At the RPBE ΔSCF on r2SCAN+rVV10 geometries level, an F atom (bonded to Ta, and to Ir of the surface; one of 2 alike) of intact adsorbed TaF5 on pristine Ir(111) (coverage 0.98 × 10¹⁴ cm⁻²) (remark: not checked against measurements) shows a ΔEB(F 1s) + Φ(adsorbate-free surface), relative to the average over 5 F bonded to Ta in gaseous TaF5 of -3.59 eV. At the DFT-r2SCAN level, As-on-Si substitution at the coincidence heterointerface of Pnma NiSi(010) and WC-prototype TaN(0001) with Ta termination (ground-state solute site, one solute per 1.42 nm² of interface, lattice-matched at 5:19 surface cells with a 7.4° twist, TaN strained by 3.5% and -3%) (remark: an idealized interface, with no sites tried inside the TaN) shows a nearest Ni neighbour distance from the As solute of 2.33 Å, a nearest Ta neighbour distance from the As solute of 2.66 Å, a nearest Si neighbour distance from the As solute of 2.99 Å, a QTAIM charge of the As solute of -0.54 e and a V_Vor(As solute) of 14.4 Å3.